When gaseous InFCl2 (name: dichlorofluoroindium) is calculated with r2SCAN-D4//ωB97X-D3(BJ) (remark: not checked against measurements), the vertical ionization potential is 11.54 eV, the adiabatic ionisation energy is 11.09 eV, the electron affinity (vertical) is 1.25 eV, the AEA is 2.54 eV and the VDE (anion) is 3.49 eV.

When an F atom (in C2F3O2; bonded to C; one of 3 alike) of the adsorbed product of the step OH* + CF3COOH → O2CCF3* + H2O on hydroxylated monoclinic ZrO2(-111), with 4.5 bridging OH per nm² (coverage 0.75 per nm²) is calculated with HSE06 ΔSCF on r2SCAN+rVV10 geometries (remark: not checked against measurements; the product may have lower forms), the F 1s core-level shift with respect to C-bound F in gaseous CF3COOH is -1.45 eV.

When the gas-phase dissociation SnCl4(thf)⁺ (in loosely held pieces) → SnCl4⁺ + THF (thf: tetrahydrofuran) is calculated with ωB97M-V//ωB97X-D3(BJ) (remark: not checked against measurements), the ΔE of dissociation at 0 K is 2.39 eV.

We ran PBE0-D3(BJ)/SMD//B3LYP-D4 on the cleavage of the Si-N bond in Si(NHSiH3)2F-NHSiH3 (a Si3N4 model cluster) by aqueous F⁻ (3 added explicit waters, c(etchant) = 1 mol/L, associative path instead of the lowest path located) (remark: this method missed its lab check; ωB97M-V's Si-N barriers are far below those from measured etch rates) and found that its Δ‡G at 25 °C (greatest increase from the reactants or any preceding local minimum) is 85.8 kJ mol⁻¹.

When Y3WB7 (#63) (after r2SCAN structural relaxation, unit cell with a < c < b) is calculated with r2SCAN, the Sharvin conductance per unit area through the (001) plane is 0.0945 ×10¹⁵ S/m², the Sharvin conductance per unit area through the (100) plane is 0.128 ×10¹⁵ S/m², the Sharvin conductance per unit area through the (010) plane is 0.0975 ×10¹⁵ S/m², the Sharvin conductance per unit area through the (110) plane is 0.128 ×10¹⁵ S/m², the Sharvin conductance per unit area through the (101) plane is 0.127 ×10¹⁵ S/m² and the Sharvin conductance per unit area through the (011) plane is 0.0977 ×10¹⁵ S/m².

When Mg diffusing interstitially in TaSi2 (#180) is calculated with r2SCAN, the Bader atomic charge of magnesium in the transition-state configuration is 1.53 e, the transition-state magnesium magnetic moment is 0.0 Bohr magnetons, the V_rel (saddle point) is 21.6 Å^3, the shortest Mg–Si separation in the transition-state geometry is 2.31 angstrom and the shortest Mg–Ta separation in the transition-state geometry is 2.58 angstrom.

When SrTl2 (#194) (geometry optimized at the r²SCAN level) is calculated with r2SCAN + Boltzmann transport with a constant relaxation time (remark: this method missed its lab check on Hall coefficients for a constant mean free path), the normal Hall coefficient at 295 K (low field along a, negative for n-type conduction) is -26.6 ×10⁻¹⁰ m³/C, the ordinary weak-field Hall coefficient at 295 K with the field along the c axis (negative for electron-like carriers) is -24.4 ×10⁻¹⁰ m³/C and the orientationally averaged weak-field ordinary Hall coefficient at 295 K is -25.9 ×10⁻¹⁰ m³/C.

When interstitial Ti in monoclinic HfO2 (P21/c) (charge +4, atom: Ti with 5 O at 1.83 to 1.97 Å and 2 Hf at 2.62 to 2.83 Å, part of the defect) is calculated with HSE06 ΔSCF on r2SCAN geometries (remark: such values missed their lab check, which had only other elements), the ΔE_B(Ti 2p) relative to Ti_Hf (q = 0) is 0.40 eV.

When F⁺ fragment ion production via e⁻ + CoFCl → CoCl + F⁺ + 2e⁻ in the gas phase is calculated with r2SCAN-D4//ωB97X-D3(BJ) (remark: not checked against measurements), the reaction threshold energy from thermochemistry at 0 K is 22.59 eV.

When a Zn atom (bonded to 3 O; 3.95 Å from the defect) at an O vacancy (charge 0; the missing O was bonded to 1 Ga and 2 Zn; nearest metals Ga at 1.5 Å, Zn at 1.7 Å, Zn at 1.9 Å, Ga at 2.7 Å and Ga at 2.7 Å) in a-InGaZnO4 model prepared by cooling at 270 K/ps is calculated with HSE06 on r2SCAN geometries (remark: such values missed their lab check; a learned potential made the glass; includes a lasting rearrangement of the glass), the ⁶⁷Zn C_Q is -55.1 MHz.

When HCl(a) + O(a) → OH(a) + Cl(a) on W(110) is calculated with harmonic transition-state theory on r2SCAN+rVV10//rev-vdW-DF2 (remark: the same calculation in rev-vdW-DF2 missed its lab check on barriers; no saddle, as the path falls straight to the products), the log10 of the forward rate constant in s⁻¹ at 200 °C, per site at unit coverages is 13.0, the log10 of the forward rate constant in s⁻¹ at 300 °C, per site at unit coverages is 12.9, the log10 of the forward rate constant in s⁻¹ at 400 °C, per site at unit coverages is 12.7 and the log10(k_rev/s⁻¹) at 300 °C, per site at unit coverages is 4.3.

When Na on C's site in C (Fd-3m) (charge +1, 2 unpaired electrons) is calculated with HSE06 (remark: its small supercell probably lowers the symmetry; rough, as its spin state depends on the k-points), the nearest-neighbor Na–C distance is 1.89 angstrom, the k_stretch(Na–C) for the nearest C is 17.9 eV/Å², the 2nd to 4th shortest Na–C interatomic distance is 1.91 angstrom and the k_stretch(Na–C) for the 2nd–4th closest C atoms to Na is 16.6 eV/Å².

When the third transition state in the aqueous cleavage of the Si-C bond of SiF3-CH3 (a cluster model of a low-k organosilicate) by HF2⁻ (3 further explicit waters, etchant at 1 mol/L, associative path; at this point: Si-C breaks and 2 H transfers) is calculated with ωB97M-V/SMD//B3LYP-D4, the Si-C WBO (bond to leaving group) is 0.39, the IAO charge on the central Si atom is 1.97 e and the IAO-derived partial atomic charge on the C being displaced is -0.95 e.

When the silylation channel of the gas-phase HfI4 + Si2H6 reaction leading to Hf(SiH3)I3 + SiH3I is calculated with CCSD(T)//ωB97X-D3(BJ) (remark: not checked against measurements), the reaction enthalpy ΔH_r (298 K) is 114.8 kJ mol⁻¹.

We ran RPBE on the (21-32) twin boundary in hcp Ti (remark: the same calculation in r2SCAN missed its lab check; may depend on the cell's size) and found that its grain boundary energy is 0.744 J/m².

When an O atom (of a hydroxyl; neighbours In at 2.12 Å (which has 6 O), In at 2.12 Å (5 O), In at 2.38 Å (6 O); H at 0.978 Å; 0.98 Å from the defect) at interstitial H (charge +1; as a hydroxyl; nearest metals In at 2.3 Å, In at 2.6 Å, Zn at 2.6 Å, In at 2.6 Å and In at 2.8 Å) in amorphous oxide with a metal composition of In:Ga:Zn = 4:1:1 is calculated with r2SCAN (remark: not checked against measurements; a learned potential made the glass; without the cell's charged background, about 0.2 eV higher per unit of positive charge; with the core hole its sign may differ), the initial-state ΔBE(O 1s) vs. the O mean in the defect-free film is 0.93 eV and the initial-state O 1s core-level shift (CLS) from the same atom's binding energy in the pristine structure is 1.79 eV.